DFT results

| crystal | case | theory | remark | result |
|---|---|---|---|---|
| CHCHCCHCCH(a) → CHCCHCCH(a) + CH(a) on the iridium (100) surface | - | RPBE//rev-vdW-DF2 | - | forward activation barrier from the adsorbed reactant 1.08 eV |
| cyclo[CH(SiCl₂)CHCHCHCH]* ⟶ (Cp)* + SiCl₂* on Ti₅Si₃(0001) with mixed Si/Ti termination | - | rev-vdW-DF2 | this method missed its lab check; the program warned about an electronic state; the saddle has no imaginary mode on a rigid slab; the barrier may be too low, as DFT didn't follow the whole path | forward activation barrier from the adsorbed reactant 0.12 eV |
| the reaction Ru(CH2CHCHCH2)(PhEt)* → Ru(cyclo[C(CHCH3)CHCHCHCHCH])(CH2CHCHCH2)* + H* on Ru(0001) precovered with 7.5 NH per nm² | 1.59 nm² cell, PhEt: ethylbenzene | r²SCAN+rVV10//rev-vdW-DF2 | the same calculation in rev-vdW-DF2 missed its lab check on clean surfaces' barriers; an adsorbate's ring lies on the surface, and has nearly left its metal; the layer has a lower arrangement that the search missed | forward activation barrier from the adsorbed reactant 0.54 eV |
| the reaction CH3CH* → CH3* + CH* on Al-terminated D023-ZrAl3(110) | - | r²SCAN+rVV10//rev-vdW-DF2 | the same calculation in rev-vdW-DF2 missed its lab check | forward activation barrier from the adsorbed reactant 1.85 eV |
| AlI₃* → AlI₂* + I* on Al/Ir-terminated IrAl(110) with 2.9 preadsorbed PF₃ per nm² | in-plane cell area 1.02 nm² | r²SCAN+rVV10//rev-vdW-DF2 | the same calculation in rev-vdW-DF2 missed its lab check on clean surfaces' barriers; an adsorbed state may be short-lived; the saddle has no imaginary mode on a rigid slab; the layer rearranges into a higher form than its reference, and a lower one may exist | forward activation barrier from the adsorbed reactant 0.01 eV |
| reaction AlH(CH3)2* → AlH(CH3)* + CH3* on Al-terminated θ-CuAl2(001) precovered with 1.1 iPr-amd per nm² | 1.83 nm² cell, iPr-amd: N,N'-diisopropylacetamidinate | rev-vdW-DF2 | this method missed its lab check on clean surfaces' barriers | forward activation barrier from the adsorbed reactant 0.20 eV; activation barrier for the back reaction starting from separately adsorbed products 0.26 eV; transition-state energy relative to the gas-phase reactant -1.35 eV |
| CNH₂(a) → CNH(a) + H(a) on the Al-terminated (100) face of NiAl | - | optB88-vdW//rev-vdW-DF2 | the same calculation in rev-vdW-DF2 missed its lab check | forward activation barrier from the adsorbed reactant 0.89 eV |
| reaction Mo(CH3NCH2)(N(CH3)2)* → Mo(N(CH3)2)* + CH3NCH2* on Mo/Si-terminated tetragonal MoSi2(110) | - | optB88-vdW//rev-vdW-DF2 | the same calculation in rev-vdW-DF2 missed its lab check; the saddle has no imaginary mode on a rigid slab; a much lower path may exist | forward activation barrier from the adsorbed reactant 1.46 eV |
| the reaction Al(CH3)3* → Al(CH3)2* + CH3* on Al-terminated Al3Ta(110) precovered with 3.6 N(CH3)2 per nm² | 1.4 nm² cell | r²SCAN+rVV10//rev-vdW-DF2 | the same calculation in rev-vdW-DF2 missed its lab check on clean surfaces' barriers; it may split as it lands; the saddle has no imaginary mode on a rigid slab; the layer rearranges into a higher form than its reference, and a lower one may exist; the barrier may be too low, as DFT didn't follow the whole path; the saddle is mainly another motion than the bond's breaking | forward activation barrier from the adsorbed reactant 0.76 eV |
| the reaction H2O2* → OOH* + H* on Ni(111) | - | r²SCAN+rVV10//rev-vdW-DF2 | the same calculation in rev-vdW-DF2 missed its lab check; only an estimate, as no saddle converged; a reactant or product has no intact minimum; further bonds break past the saddle | forward activation barrier from the adsorbed reactant 0.42 eV; transition-state energy relative to the gas-phase reactant -0.30 eV |
| elementary step CH₃C(CH)NC(CH₂)NC(CH₂)CH₃* → CH₃C(CH)NC(CH₂)NC(CH₂)CH₂* + H* on the Al/Cu-terminated η2-CuAl(001) surface, with cell axes ordered b < c < a | - | RPBE//rev-vdW-DF2 | - | forward activation barrier from the adsorbed reactant 1.22 eV |
| reaction Rh(EtCp)(chd)* → Rh(cyclo[CH2CHCHCHCHCH])(EtCp)* + H* on Rh(111) precovered with 10.2 H per nm² | 1.57 nm² cell, chd: 1,3-cyclohexadiene | optB88-vdW//rev-vdW-DF2 | the same calculation in rev-vdW-DF2 missed its lab check on clean surfaces' barriers | forward activation barrier from the adsorbed reactant 0.76 eV; change in transition-state energy from the clean surface, with both energies relative to the gas 0.14 eV |
| CH₃O(a) → HCHO(a) + H(a) on the Al-terminated (10-11) face of Ni₂Al₃ | - | rev-vdW-DF2 | this method missed its lab check; the saddle is mainly another motion than the bond's breaking | forward activation barrier from the adsorbed reactant 1.63 eV |
| CHNH* → CH* + NH* on Al/Ru-terminated RuAl(110) | - | rev-vdW-DF2 | this method missed its lab check | forward activation barrier from the adsorbed reactant 0.83 eV |
| surface dissociation step HfHNF* + * → HfHN* + F* on Hf/N-terminated HfN(100) | - | optB88-vdW//rev-vdW-DF2 | the same calculation in rev-vdW-DF2 missed its lab check | forward activation barrier from the adsorbed reactant 1.15 eV |
| SiH₃CH₃* → SiH₂CH₃* + H* on TaSi₂(10-12), Si-terminated, 3.9 N(CH₃)₂ nm⁻² precoverage | in-plane cell area 1.53 nm² | optB88-vdW//rev-vdW-DF2 | the same calculation in rev-vdW-DF2 missed its lab check on clean surfaces' barriers; an adsorbed state may be short-lived; the surface itself rearranges; the layer rearranges into a higher form than its reference, and a lower one may exist; getting through the layer probably has a higher barrier | forward activation barrier from the adsorbed reactant 0.24 eV |
| reaction Si2Cl6* → 2 SiCl3* on Si-terminated IrSi(011) (axes b < a < c) precovered with 7.6 Cl per nm² | in-plane cell area 1.57 nm² | rev-vdW-DF2 | this method missed its lab check on clean surfaces' barriers; the layer rearranges into a higher form than its reference, and a lower one may exist; only an estimate, as no saddle converged | forward activation barrier from the adsorbed reactant 3.32 eV; transition-state energy relative to the gas-phase reactant 2.90 eV |
| I loss from adsorbed SiH₂I₂ to give SiH₂I* and I* on Co/Si-terminated CoSi(100) with 20.5 atoms/nm² of predeposited Co | in-plane cell area 1.17 nm² | r²SCAN+rVV10//rev-vdW-DF2 | the same calculation in rev-vdW-DF2 missed its lab check on clean surfaces' barriers; the energy of spin polarization is rev-vdW-DF2's; an adsorbed state may be short-lived; it may split as it lands; the slab's lower magnetic state isn't used; further bonds break past the saddle | forward activation barrier from the adsorbed reactant 0.09 eV |
| reaction Al(CH3)2Cl* → Al(CH3)2* + Cl* on Al-terminated γ-TiAl(110) precovered with 8.8 CH3 per nm² | in-plane cell area 1.37 nm² | rev-vdW-DF2 | this method missed its lab check on clean surfaces' barriers; the surface itself rearranges; the layer rearranges into a lower form than its reference; an adsorbed state may be short-lived; the layer has a lower arrangement that the search missed; the barrier may be too high, as the path starts above the reactants' lowest state; the saddle has no imaginary mode on a rigid slab; counts from the reactant's rearranged layer; the top may be too high, as its layer is in a higher form than the reactant's; the search may have missed a lower arrangement of the layer; may include a further rebuilding of the surface; the layer is metastable | forward activation barrier from the adsorbed reactant 1.27 eV |
| formation of C* and N* from surface-bound CN on the (321) facet of Mo with preadsorbed C at an areal density of 9.0 nm⁻² | in-plane cell area 1.11 nm² | rev-vdW-DF2 | this method missed its lab check on clean surfaces' barriers; the surface itself rearranges; the search may have missed a lower arrangement of the layer; may include a further rebuilding of the surface | forward activation barrier from the adsorbed reactant 1.46 eV; activation barrier for the back reaction starting from separately adsorbed products 2.17 eV; change in transition-state energy from the clean surface, with both energies relative to the gas 0.93 eV |
| the reaction Si3H8* → SiH3SiH2SiH2* + H* on Ru/Si-terminated CsCl-type RuSi(110) precovered with 12.3 F per nm² | 0.97 nm² cell | rev-vdW-DF2 | this method missed its lab check on clean surfaces' barriers; the surface itself rearranges; the layer rearranges into a lower form than its reference; an adsorbed state may be short-lived; it may split as it lands; the layer has a lower arrangement that the search missed; counts from the reactant's rearranged layer; may include a further rebuilding of the surface | forward activation barrier from the adsorbed reactant 0.43 eV |
| reaction Ni(dmap)2* → Ni(CH3N(CH3)CHCH(CH3)O)(dmap)* + H* on Ni/Si-terminated NiSi(111) precovered with 1.3 dmap per nm² | 1.54 nm² cell, dmap: 1-dimethylamino-2-propoxide | optB88-vdW//rev-vdW-DF2 | the same calculation in rev-vdW-DF2 missed its lab check on clean surfaces' barriers; further bonds break past the saddle | forward activation barrier from the adsorbed reactant 1.75 eV; transition-state energy relative to the gas-phase reactant -2.93 eV |
| reaction Co(CH3N(CH3)CH2CHN(CH3)CH3)Cl* → CoCl* + CH3N(CH3)CH2CHN(CH3)CH3* on Co(0001) | - | r²SCAN+rVV10//rev-vdW-DF2 | the same calculation in rev-vdW-DF2 missed its lab check; an earlier saddle may be higher | forward activation barrier from the adsorbed reactant 1.02 eV |
| fragmentation of surface-bound Mo(HBr)(NH)Br into surface-bound Mo(NH)Br and HBr on the (001) face of beta-Mo₂N terminated by molybdenum and nitrogen | - | RPBE//rev-vdW-DF2 | the program warned about an electronic state | forward activation barrier from the adsorbed reactant 0.79 eV |